HSE06 predicts that a (001)-cut slab of ZrTi<sub>3</sub>Nb<sub>3</sub> (thickness: approx. 15 Å, indexing: ordered cell, substitution: Hf for outermost Zr) has a WF of 3.31 eV.
PBEsol predicts that the (100) surface of Zr3Se2 (space group I4/mmm) (5.5 Å film) has a WF of 3.68 eV.
vdW-DF2 gives the (101) surface of Pt4PdNi5 (space group P4/mmm) (10.6 Å film) (remark: doubtful: the cells may differ in a second way, such as a distortion that only some of them made, so their differences needn't come from the stated change) a WF of 5.37 eV.
PBEsol gives a L12 TiIr<sub>3</sub>(311) slab (film thickness 3.5 Å) a WF of 4.71 eV.
r²SCAN gives an Ag<sub>5</sub>SF<sub>4</sub>(100) slab (space group I4/m, #87) (film thickness 7.8 Å) a WF of 5.76 eV.
r²SCAN predicts that a (100) film of BaAuSn (about 10 Å thick (on the ordered crystal's own axes), with Pb for the outermost Sn) has a WF of 3.11 eV.
r²SCAN gives a (0001) film of Ca4Pt2Pd (about 8 Å thick (on the ordered crystal's own axes)) a WF of 2.44 eV.
PBEsol gives a Mo<sub>3</sub>Ru<sub>2</sub>Ni(11-20) slab (space group P-6m2, #187) (film thickness 5.4 Å) a WF of 4.40 eV.